First-principles data

Q: What does rev-vdW-DF2 give for Al(CH₃)₃* + CuI* → Al(CH₃)₃I* + Cu* over Al/Cu-terminated η2-CuAl(001), axes labelled so that b < c < a (remark: this method puts whole depositions too far uphill)?
A: The reaction energy (each species adsorbed separately) is 0.74 eV.

Q: What does RPBE//rev-vdW-DF2 give for the reaction SiF3* → SiF2* + F* on Pt(111) (remark: not checked against measurements)?
A: The reaction energy (each species adsorbed separately) is 1.60 eV.